Formula; Symmetry; System; Functional; Result
MgWPd6; P4/mmm; neutral point defect Pd_W, pure-element reservoirs, 32-atom supercell; r2SCAN; formation energy -0.14 eV
RhCu5; Cmmm; -; HISS; calculated band gap 0.00 eV
Sr3PdAl3Ge2; P-62m; -; MACE-MPA-0 (machine-learned potential); bulk modulus 49 GPa
B2 RhAl; -; -; AM05; density of states within about 0.4 eV of the Fermi level 0.347 states/eV per atom
Ca3FeO4; Pm-3m; -; PET-OMat-S (machine-learned potential); volume 13.3 Å³/atom
HfSSe; P-1; P substituting for S, 1 in 12; r²SCAN+D3(BJ); substitution energy 2.85 eV
Mg2Y2Cu(0 1 0) slab; Ibam; 13.5 Å thick layer; LDA; calculated band gap 0.00 eV
Li3LaAs2(10-10) slab; P-3m1; 14.9 Å thick layer; vdW-DF2; ionization energy 4.31 eV